## Pd$_{8}$InGe$_{2}$ (C2/m, no. 12)
r2SCAN meta-GGA results
optical dielectric constant (real part, 633 nm): -7.0
imaginary relative permittivity (2nk) at 633 nm: 15

## MgMn$_{2}$C (P6$_{3}$/mmc, no. 194)
r2SCAN meta-GGA results
optical dielectric constant (real part, 633 nm): -0.52
imaginary relative permittivity (2nk) at 633 nm: 18

## LuCu$_{6}$O$_{8}$I (Fm-3m, no. 225)
r2SCAN meta-GGA results
optical dielectric constant (real part, 633 nm): 4.4
imaginary relative permittivity (2nk) at 633 nm: 7.3

## Ca$_{3}$Zn$_{8}$Al$_{3}$ (Immm, no. 71)
r2SCAN meta-GGA results
optical dielectric constant (real part, 633 nm): -13
imaginary relative permittivity (2nk) at 633 nm: 24

## Mg$_{2}$PtAg (Pmmm, no. 47)
r2SCAN meta-GGA results
optical dielectric constant (real part, 633 nm): -15
imaginary relative permittivity (2nk) at 633 nm: 9.4

## In$_{2}$TaF$_{8}$ (P-1, no. 2)
r2SCAN+rVV10 results
optical dielectric constant (real part, 633 nm): 2.3
imaginary relative permittivity (2nk) at 633 nm: 0.43

## La$_{4}$O (Pm-3m, no. 221)
r2SCAN+rVV10 results
optical dielectric constant (real part, 633 nm): -16
imaginary relative permittivity (2nk) at 633 nm: 15

## Hf$_{2}$AuZn (P4/mmm, no. 123)
r2SCAN meta-GGA results
optical dielectric constant (real part, 633 nm): -3.0
imaginary relative permittivity (2nk) at 633 nm: 12

## YZr3 (Cmcm)
r2SCAN meta-GGA results
optical dielectric constant (real part, 633 nm): -2.3
imaginary relative permittivity (2nk) at 633 nm: 28

## Sc$_{2}$MgRuC (P4/mmm, no. 123)
r2SCAN meta-GGA results
optical dielectric constant (real part, 633 nm): -0.49
imaginary relative permittivity (2nk) at 633 nm: 19

## Ti$_{6}$FeZn (I4/mmm, no. 139)
r2SCAN meta-GGA results
optical dielectric constant (real part, 633 nm): -0.52
imaginary relative permittivity (2nk) at 633 nm: 21

## Ca$_{2}$Pd$_{3}$AgAl$_{4}$ (P-4m2, no. 115)
r2SCAN meta-GGA results
optical dielectric constant (real part, 633 nm): -13
imaginary relative permittivity (2nk) at 633 nm: 8.4